First-principles data

- RbKSb2S4 [C2]: hybrid DFT (HSE06) shortest distance from Rb to its first shell of neighbours 3.340 Å, longest distance from Rb to its first shell of neighbours 3.353 Å
- Rb2H2Te [C2/c, No. 15], +1.6% (100) biaxial strain: DFT (r2SCAN) (remark: doubtful: two programs disagree under PBEsol) shortest distance from Rb to its first shell of neighbours 3.456 Å